Simulation summary

| Compound | Space group | System | Method | Result |
|---|---|---|---|---|
| Ti₂Ir₃Au | P4/nmm | - | DFT-r2SCAN | magnetization M 0.00 Bohr magnetons per atom |
| AcNiGe₂(130) | Cmcm | no spin | DFT-r2SCAN | surface formation energy 0.87 J/m² |
| KYO2 | R-3m | - | DD-r²SCANH with spin-orbit coupling | DD-r²SCANH E_g(min. direct) − E_g(fundamental) 0.20 eV |
| BiMgVO₅ | P2₁/c | - | DFT-r2SCAN | high-frequency dielectric constant ε_∞ (r2SCAN) 4.13 |